First-principles data

Within HSE06 on r2SCAN geometries, a Zn atom (bonded to 3 O; to 4 O without the defect; 3.05 Å from the defect) at an O vacancy holding one H (charge -1; as H on metal; the missing O was bonded to 1 In and 3 Zn; nearest metals Zn at 1.7 Å, In at 2.0 Å, Zn at 2.3 Å, Zn at 3.1 Å and Zn at 3.2 Å) in low-density amorphous InGaZnO$_4$ (4.75 g/cm³) (remark: such values missed their lab check; a learned potential made the glass; it may ionize in a larger cell; metals trap two of the electrons, and in HSE06 such forms are almost never as stable as charge +1) is found to have a quadrupole coupling C_Q of ⁶⁷Zn of 49.8 MHz. Within LAK on r2SCAN geometries, a Zn atom (bonded to 4 O; 3.01 Å from the defect) at interstitial H (charge +1; as a hydroxyl; nearest metals Zn at 2.3 Å, Zn at 2.4 Å, Zn at 2.5 Å, Zn at 2.7 Å and Zn at 3.0 Å) in a-GaZnO (Ga:Zn = 1:5) (remark: such values missed their lab check; a learned potential made the glass) is found to have a quadrupole coupling C_Q of ⁶⁷Zn of 23.3 MHz.